When a Cl-on-O substitution (ClO) in monoclinic ZrO2 (lowest-energy configuration for each charge state) is calculated with DD-r²SCAN (remark: not checked against measurements), the P_min (q = -1, E_F at VBM), lowest principal value of the elastic dipole tensor P_ij (P > 0 for expansion) is 2.5 eV, the second-largest principal value of the elastic dipole tensor P_ij at q = -1 with the Fermi level at the valence band edge (positive sign for expansion) is 11.0 eV and the P_max(q = -1, E_F = E_VBM), largest eigenvalue of the elastic dipole tensor (positive = expansion) is 21.3 eV.
We ran r²SCAN on a Tc-on-Si substitution (TcSi) in 4H-SiC [P6_3mc] (lowest-energy configuration for each charge state) (remark: not checked against measurements) and found that its lowest eigenvalue of the elastic dipole tensor in charge state 0 (positive for lattice expansion) is 6.4 eV, its second-largest principal component of the elastic dipole tensor for charge state 0 (positive if the defect expands the lattice) is 8.8 eV and its largest principal value of the elastic dipole tensor in charge state 0 (positive for lattice expansion) is 11.4 eV.
We ran HSE06 on the complex formed by a missing In atom and a H interstitial (V_In–H_i) in InGaZnO4 [P2/m] (cation-ordered cell, minimum-energy defect configuration for every charge state) (remark: the supercell may bias an open shell's anisotropy; not checked against measurements) and found that its P_min (q = -1, E_F at VBM), lowest principal value of the elastic dipole tensor P_ij (P > 0 for expansion) is -1.8 eV, its second-largest principal value of the elastic dipole tensor P_ij at q = -1 with the Fermi level at the valence band edge (positive sign for expansion) is 2.9 eV and its P_max(q = -1, E_F = E_VBM), largest eigenvalue of the elastic dipole tensor (positive = expansion) is 3.1 eV.
When a Sc interstitial (Sc_i) in Si (lowest-energy configuration for each charge state) is calculated with DD-r²SCAN (remark: the spin is unsure), the P_min (q = +1, E_F at VBM), lowest principal value of the elastic dipole tensor P_ij (P > 0 for expansion) is 8.0 eV, the second-largest principal value of the elastic dipole tensor P_ij at q = +1 with the Fermi level at the valence band edge (positive sign for expansion) is 8.0 eV and the P_max(q = +1, E_F = E_VBM), largest eigenvalue of the elastic dipole tensor (positive = expansion) is 9.8 eV.